First-principles data

[DFT-r2SCAN] Mg4IrPd3 [P4/mmm]: bulk modulus = 117 GPa
[DFT-r2SCAN] PtCu2Au8 [C2/m]: bulk modulus = 164 GPa
[r2SCAN+rVV10] C5H13Cl3N2Zn [P21]: bulk modulus = 15 GPa
[DFT-r2SCAN] TaNi4Al3 [R-3m]: bulk modulus = 188 GPa
[DFT-r2SCAN] CrFeRh2 [I4/mmm]: bulk modulus = 206 GPa
[DFT-r2SCAN] Ti3MnCo2 [P4/mmm]: bulk modulus = 169 GPa
[r2SCAN+U] Ca8Zn3CoSi8O28 [P-4]: bulk modulus = 99 GPa
[DFT-r2SCAN] MgHfZr [P4/nmm]: bulk modulus = 72 GPa